compound, system, theory, remark, result
"SiO2 (amorphous, OH surface density 4.1/nm²)", "etch step (*O)3SiF + CH3F(g) → (*O)2SiF2 + *OCH3 (CH3F breaking the Si-O back bond), fourfold-coordinated Si, initially 1.58 Å from F and 1.60/1.61/1.63 Å from its O neighbors, 1.63 Å bond dissociates, 1.45 nm² simulation cell", rev-vdW-DF2//r2SCAN+rVV10, "r2SCAN+rVV10 missed its lab check on barriers; one patch of a glass that a learned potential made; one site of one small amorphous model; the reference surface relaxed to a lower form; the surface is metastable, as it has a lower form", activation barrier (from the adsorbed state) 2.36 eV; transition-state energy (relative to the separated reactants) 2.00 eV; reverse barrier 3.41 eV; overall barrier (largest rise from any state to a later one) 2.36 eV
otherwise Cl-terminated Si(001)-(2×1), "reaction AsH3(g) → AsH2* + H* (dissociative adsorption) at the two atoms of one dimer (bare Si and bare Si), surface cell area 2.36 nm²", HSE06-D3(BJ)//r2SCAN+rVV10, r2SCAN+rVV10 missed its lab check on barriers, activation barrier (from the adsorbed state) 0.59 eV; transition-state energy (relative to the separated reactants) -0.80 eV; reverse barrier 1.96 eV